Q: What does GGA-PBE give for the (100) surface of VWN2 [Imm2] (4.2 Å film)?
A: The near-Fermi-level density of states (DOS, window half-width ≈ 0.2 eV) is 0.921 states/eV per atom.

Q: What does GGA-PBE give for tetragonal NiW₂ [No. 139]?
A: The near-Fermi-level density of states (DOS, window half-width ≈ 0.2 eV) is 1.400 states/eV per atom and the mean magnitude of the group velocity on the Fermi surface is 1.999 10⁵ m/s.